DFT results

At the PET-OMat-S (machine-learned potential) level, ZnZr₂N in R3̄m shows a lowest optical phonon at the zone centre (negative if imaginary) of 118.3 cm⁻¹.

According to MACE-MPA-0 (machine-learned potential), Ru₃Ni in Pmm2 has a lowest optical phonon at the zone centre (negative if imaginary) of 110.4 cm⁻¹.

At the PBEsol level, SrLaZnNbO₆ in P1 (with the lattice vectors of BaLaZnNbO₆) shows a lowest optical phonon at the zone centre (negative if imaginary) of 51.02 cm⁻¹.

According to HSE06, CsScCdF₆ in P312 has a lowest optical phonon at the zone centre (negative if imaginary) of 54.07 cm⁻¹.

According to PBEsol, NbNi₃ in Pm3̄m has a lowest optical phonon at the zone centre (negative if imaginary) of 166.3 cm⁻¹.

According to HSE06, LaScPt₂Zn in I4̄m2 (biaxially strained by +1.5% in the (001) plane) has a lowest optical phonon at the zone centre (negative if imaginary) of 70.01 cm⁻¹.

According to r2SCAN+D3(BJ)-ATM, LiTaF₆ in Fm3̄m (with the lattice vectors of LiVF₆) has a lowest optical phonon at the zone centre (negative if imaginary) of -97.72 cm⁻¹, a mean electronic relative permittivity of 2.087, a long-wavelength refractive index (mean over directions) of 1.445 and a birefringence (extraordinary less ordinary index) of 0.000.

At the PET-OMAD-S (machine-learned potential) level, BaCdAl in I4/mmm (with the lattice vectors of BaMgAl) shows a lowest optical phonon at the zone centre (negative if imaginary) of 58.08 cm⁻¹.